First-principles data

sodium cobalt sulfide (Na2CoS2) (Ibam, no. 72) by DFT-r2SCAN → calculated least direct gap 1.53 eV
rubidium potassium palladium oxide (Rb3KPd2O4) (C2, no. 5) by DFT-HSE06 → calculated least direct gap 3.24 eV
calcium zirconium fluoride (Ca5Zr3F22) (P2_12_12, no. 18) by DFT-HSE06 → calculated least direct gap 7.78 eV
actinium osmium bromide (Ac4OsBr4) (C2/c, no. 15) by DFT-r2SCAN → calculated least direct gap 0.55 eV
Pb3GeS4 (R3m, no. 160) by DFT-HSE06 → calculated least direct gap 0.69 eV, density 6.55 g/cm³, energy above competing phases 35 meV/atom
InAlTe3 (P61) by DFT-HSE06 → calculated least direct gap 1.84 eV, calculated band gap with spin-orbit coupling 1.36 eV
sodium lithium iodide (NaLi3I4) (Pca2_1, no. 29) by DFT-r2SCAN → calculated least direct gap 4.63 eV
VH2BO5 (P-1, no. 2) by DFT-HSE06 → calculated least direct gap 4.10 eV
Dion–Jacobson phase CsSr2Nb3O10 by DFT-HSE06 → calculated least direct gap 3.35 eV
samarium bismuth vanadium oxide (SmBiV2O8) (I-4m2, no. 119) by DFT-HSE06 (remark: 4f levels left out) → calculated least direct gap 4.57 eV
BaHfCl6 (R-3) by DFT-HSE06 → calculated least direct gap 5.60 eV
LiCaAs (Pnma) by r2SCAN+rVV10 → calculated least direct gap 1.48 eV